| compound | symmetry | case | method | remark | result |
|---|---|---|---|---|---|
| SiH3 adsorbed on IrSi(011) with Si termination (axes b < a < c) | - | in-plane cell area 1.57 nm² | rev-vdW-DF2 | not checked against measurements; at best metastable in rev-vdW-DF2 | average formation energy per adsorbate at a coverage of 0.6 nm⁻², relative to gas-phase SiH4 and H2 -1.43 eV; average formation energy per adsorbate at a coverage of 5.7 nm⁻², relative to gas-phase SiH4 and H2 -1.11 eV; average formation energy per adsorbate at a coverage of 6.4 nm⁻², relative to gas-phase SiH4 and H2 -1.01 eV |
| amorphous indium gallium zinc oxide with an atomic ratio of In:Ga:Zn = 1:3:2 | - | O atom (bonded to 3 In and 1 Zn; 3.94 Å from the defect) at interstitial H (charge -1; as a hydroxyl; nearest metals Zn at 2.4 Å, Zn at 2.5 Å, Zn at 2.8 Å, In at 2.9 Å and Ga at 2.9 Å) | DFT-r2SCAN | not checked against measurements; a learned potential made the glass; metals trap two of the electrons, and in HSE06 such forms are almost never as stable as charge +1; without the cell's charged background, about 0.2 eV higher per unit of positive charge; with the core hole its sign may differ | O 1s binding energy shift without final-state effects, relative to the O average in the defect-free film -0.45 eV; initial-state oxygen 1s core-electron binding energy minus that of the same atom without the defect -0.56 eV |
| vacancy on an outer site of N in free-standing monolayer MoSi2N4 | - | - | dielectric-dependent range-separated hybrid r2SCAN | such values missed their lab check | (+1/0) charge transition level above the VBM 0.85 eV; (+1/0) charge transition level below the CBM 2.00 eV; (+1/0) charge transition level relative to the vacuum level -5.17 eV; (0/-1) charge transition level above the VBM 1.92 eV; (0/-1) charge transition level below the CBM 0.93 eV; (0/-1) charge transition level relative to the vacuum level -4.10 eV |
| gaseous Co(mmp)3 | - | mmp: 1-methoxy-2-methyl-2-propoxo | PBE0-D3(BJ) | a ground state's spin is unsure | molecular dipole 1.72 D; E(HOMO) -6.41 eV; theoretical HOMO/LUMO gap, ΔE_H-L 4.13 eV; zero-point vibrational energy (ZPVE) 1255.8 kJ/mol; standard molar entropy at 298 K 761 J/(mol K); harmonic vibrational frequency of the most intense IR band 1208 1/cm |
| initially bare amorphous HfO2 slab with 2.5 O/nm² removed and 2 F added in place of each | - | removal of one surface atom as HfF4(g), surface area of 1.20 nm² per cell | HSE06//r2SCAN+rVV10 | not checked against measurements; a rebuilt layer, which a real surface needn't reach; an upper bound; one patch of a glass that a learned potential made | removal energy at the easiest site found, with any ligands taken from the surface 5.30 eV |
| β-silicon nitride | - | O–O defect pair (O_N–O_i), charge 0, Cs symmetry, atom: the defect's O with the longer distance to its nearest Si, with 2 Si as neighbours | DFT-r2SCAN | - | Einstein frequency along the stiffest axis (all other atoms fixed) 866 1/cm; second-highest vibrational wavenumber from the single-atom partial Hessian (all other atoms frozen) 521 1/cm; ν̃_E (softest axis, all other atoms fixed) 362 1/cm |
| low-density amorphous InGaZnO4 (5.53 g/cm³) | - | O atom (bonded to 1 In, 1 Ga and 1 Zn; 3.02 Å from the defect) at interstitial H (charge -1; as a hydroxyl; nearest metals Ga at 2.3 Å, Zn at 2.4 Å, Zn at 2.7 Å, Ga at 2.8 Å and In at 2.9 Å) | DFT-r2SCAN | not checked against measurements; a learned potential made the glass; metals trap two of the electrons, and in HSE06 such forms are almost never as stable as charge +1; without the cell's charged background, about 0.2 eV higher per unit of positive charge; with the core hole its sign may differ | O 1s binding energy shift without final-state effects, relative to the O average in the defect-free film -0.01 eV; initial-state oxygen 1s core-electron binding energy minus that of the same atom without the defect 0.25 eV |
| In(SH)2 + SH dissociation channel of the isolated In(SH)3 molecule | - | - | B2GP-PLYP-D3(BJ)//ωB97X-D3(BJ) | not checked against measurements | BDE at 0 K 3.01 eV |
| cubic BAs | F-43m | Ni on B's site | DFT-HSE06 | - | shortest Ni–As bond length, q = -2 2.18 Å; displacement of Ni from the lattice site in charge state -2 0.10 Å |
| uncovered (111) face of rhodium | - | O atom (bonded to H and C, and to Rh of the surface; donating an H bond to O) of intact adsorbed acetylacetone (enol), surface coverage 1.01 nm⁻² | PBEsol ΔSCF on r2SCAN+rVV10 geometries | not checked against measurements | core-level O 1s binding-energy shift (relative to O bonded to H and C in gaseous Hacac, after adding the adsorbate-free surface's work function) -1.20 eV |
| the gas-phase dissociative electron attachment e⁻ + Ti(OH)4 → Ti(OH)3⁻ + OH | - | - | ωB97M-V//ωB97X-D3(BJ) | not checked against measurements | thermochemical threshold E_th(0 K) 4.17 eV |
| O vacancy with added F near the amorphous SiO2/amorphous InGaZnO4 interface (model 2) | - | 2.3 Å deep in a-InGaZnO4, measured from interface 1 | DFT-HSE06 | one site in one model; the defect moves or rebonds away from this site; an unsure charge correction; a lower structure may be missing; not checked against measurements | F dissociation energy to interstitial F 7.0 Å into a-InGaZnO4, E_F at the VBM of a-InGaZnO4 -2.72 eV; binding energy (positive if bound) relative to interstitial F 7.0 Å into the amorphous InGaZnO4, Fermi level at mid-gap of amorphous InGaZnO4 0.36 eV; fluorine binding energy with respect to interstitial F 7.0 Å into amorphous InGaZnO4 (positive = bound), Fermi level at the conduction-band minimum of amorphous InGaZnO4 0.36 eV |
| MoCl5* → MoCl4* + Cl* on Mo(110) precovered with 14.3 Zn/nm² | - | in-plane cell area 1.12 nm² | harmonic transition-state theory on optB88-vdW//rev-vdW-DF2 | the same calculation in rev-vdW-DF2 missed its lab check on clean surfaces' barriers; may be too fast, as any rise to the separated fragments isn't counted | base-10 logarithm of the forward reaction rate constant in s⁻¹ at 200 °C 11.3; base-10 logarithm of the forward reaction rate constant in s⁻¹ at 300 °C 11.5; base-10 logarithm of the forward reaction rate constant in s⁻¹ at 400 °C 11.7; log10 of the reactive sticking coefficient at 300 °C 0.0 |
| amorphous In-Ga oxide (In:Ga = 1:2) | - | Ga atom (neighbours O at 1.89, 1.91 and 2.02 Å; H at 1.79 Å; nearest metal In at 2.79 Å; 1.54 Å from the defect) at an O vacancy holding one H (charge -1; as H on metal; the missing O was bonded to 2 In and 1 Ga; nearest metals Ga at 1.5 Å, In at 2.0 Å, In at 2.4 Å, Ga at 3.0 Å and Ga at 3.4 Å) | HSE06 on r2SCAN geometries | such values missed their lab check; a learned potential made the glass; metals trap two of the electrons, and in HSE06 such forms are almost never as stable as charge +1 | quadrupole interaction constant C_Q of the ⁷¹Ga nucleus 14.3 MHz; asymmetry parameter of the nuclear quadrupole interaction 0.53 |
| free-standing wz-GaN(11-20) (bulk space group P6_3mc, thickness of 5 cation layers) | - | without adsorbed species | r2SCAN+rVV10 | the same calculation in HSE06 missed its lab check; the k-mesh can miss a band edge | ionization energy (IE) from the bulk VBM to the mean vacuum level of the two faces 6.20 eV |
| gas-phase dissociation AlMePh → AlPh + CH3 | - | - | PBE0-D3(BJ)//ωB97X-D3(BJ) | not checked against measurements | BDE at 0 K 1.97 eV |
| (32-52) TB in WC-type TaN | - | - | RPBE | not checked against measurements | specific grain boundary energy 2.442 J m-2 |
| silicon (Si) | - | N hopping between interstitial positions, path: the lowest for long-range travel, charge -1 | DFT-r2SCAN | - | activation barrier for hopping 0.44 eV |
| Si0.5Ge0.5(100)-(2×1), with one H on each dimer atom | - | C atom (in C7H7O; bonded to 3 C) of reacted benzaldehyde (turned into C7H7O (with H from the slab, on Si)), coverage 0.82 per nm² | r2SCAN+rVV10 | one random arrangement of the alloy; other products may be lower | shortest C–C bond length 1.39 Å; max. C-C bond distance 1.50 Å; height h above the top non-H atom of the adsorbate-free slab 3.0 Å |
| atomic H adsorbed on bare TiN(111), ending in Ti | - | coverage 1.08 per nm² | vdW-DF2 | - | minimum H-Ti distance between adsorbate H and surface Ti 2.01 Å |
| 4H-silicon carbide | P63mc | native C interstitial (C_i), 4H polytype, charge -1, spin 1/2, about Cs symmetry, nucleus: C with 4 Si at 1.82 to 1.92 Å, 3.7 Å from the atom with the most spin, mean of 2 alike | DD-PBE0 on HSE06 geometries | - | A_iso(¹³C) 9.94 MHz; dipolar ¹³C hyperfine coupling constant T (A∥ = a_iso + 2T) 2.04 MHz; ∫(ρ↑ − ρ↓) dV over the atom's Voronoi cell 0.018 electrons |
| (Ti, C)-codoped Al0.67Sc0.33N in the layered hexagonal structure (buckling fixed at zero, 4.17% cation and 4.17% anion substitution, respectively) | - | zero pressure, one Al30Sc16Ti2C2N46 SQS | r2SCAN+rVV10 | not checked against measurements | a-axis lattice parameter 3.439 Å; unit-cell parameter c 4.302 Å |
| a-Si:H with C_H = 10 at.% (simulation cell: H12Si108) | - | reaction Si-Si + NH3 → Si-NH2 + H-Si of one molecule with one Si-Si bond, at one 2.45 Å bond picked for a low product, with the attacked Si bonded to 1 H and 3 Si, and the leaving Si to 4 Si at angles of 109°, 119° and 122° to the bond | r2SCAN on r2SCAN+rVV10 geometries | the same calculation in r2SCAN+rVV10 missed its lab check on reaction energies; a learned potential made the glass; some cells of the glass have a lower form; the energy may include a settling of the glass | reaction energy relative to the gas-phase molecule and the pristine glass (negative = exothermic) -1.45 eV |
| CaHg3 | P63/mmc | r2SCAN-optimized geometry | HSE06 + Boltzmann transport with a constant mean free path | the same calculation in r2SCAN missed its lab check | single-band carrier concentration at 295 K from the absolute value of the mean R_H 4.19 ×10²² cm⁻³; Hall-effect mobility at 295 K per nm of carrier mean free path 1.17 cm² V⁻¹ s⁻¹ |
| Br atom loss from gaseous RuOBr4 to form RuOBr3 | - | - | r2SCAN-D4//ωB97X-D3(BJ) | not checked against measurements | BDE at 0 K 1.30 eV |
| RbCu4S3 | P4/mmm | r2SCAN structure | DFT-r2SCAN | - | ballistic-limit conductance per cross-sectional area, current crossing the (001) plane 0.0902 ×10¹⁵ S/m²; ballistic-limit conductance per cross-sectional area, current crossing the (100) plane 0.306 ×10¹⁵ S/m²; ballistic-limit conductance per cross-sectional area, current crossing the (110) plane 0.288 ×10¹⁵ S/m²; ballistic-limit conductance per cross-sectional area, current crossing the (101) plane 0.292 ×10¹⁵ S/m²; ballistic-limit conductance per cross-sectional area, current crossing the (111) plane 0.282 ×10¹⁵ S/m² |
| single-layer GeSe with the SnS-type structure | - | at +4% strain along the zigzag axis with the other axis held, in a form with the polar displacement turned along the zigzag axis, on the polar form's lattice | DFT-r2SCAN | not checked against measurements | energy relative to the polar phase 633.82 meV per 4-atom cell |
| single-layer SnTe with the SnS-type structure | - | biaxial strain ε = +4%, relaxation started from a polar configuration | HSE06 on r2SCAN+rVV10 geometries | not checked against measurements | valence band maximum relative to the vacuum above (at 0.76 of the way from Γ to X) -4.865 eV; conduction band minimum relative to the vacuum above (at 0.80 of the way from Γ to X) -3.441 eV |
| gaseous tetramethoxotin (Sn(OMe)4) | - | O atom (bonded to C and Sn; one of 4 alike), free gas-phase molecule | r2SCAN on r2SCAN+rVV10 geometries | - | Bader atomic charge q(O) in the electronic ground state -1.16 e; final-state Bader charge of O, including the core-hole charge -0.67 e |
| MoSi2(110)/w-AlN(0001)/MoSi2(110) heterostructure under short-circuit boundary conditions | - | 8 cation planes thick, tetragonal MoSi2 strained to fit the film, abrupt single-domain model, planes counted from the interface that the polarization points away from | r2SCAN+rVV10 | not checked against measurements; an electrode reconstructed | DOS at the Fermi level in cation layer 1 0.0039 per eV per cation; DOS at the Fermi level in cation layer 2 0.00032 per eV per cation; DOS at the Fermi level in cation layer 3 4.2e-05 per eV per cation; DOS at the Fermi level in cation layer 4 1e-05 per eV per cation; DOS at the Fermi level in cation layer 5 4.3e-05 per eV per cation; DOS at the Fermi level in cation layer 6 0.00060 per eV per cation |
| HBr on α-cristobalite SiO2 (101) with 4.9 CH3 groups bonded to Si per square nanometre | - | adsorbed without dissociation, 0.61/nm² | HSE06-D3//r2SCAN+rVV10 | not checked against measurements | adsorption energy, negative when adsorption is favourable -0.33 eV |
| SiHCl3 + (CH3)2NNH2 → SiHCl2NHN(CH3)2 + HCl (gas-phase protonolysis) | - | - | ωB97X-D3(BJ) | - | length of the newly formed Si–N bond in the first product 1.69 Å; Mayer's bond order for the new silicon-nitrogen bond in the first-listed product 1.26; Hirshfeld partial charge on the Si atom of the first product 0.37 e; newly formed H–Cl bond distance in product 2 1.28 Å; MBO(H–Cl) for the new bond in the second product 0.99 |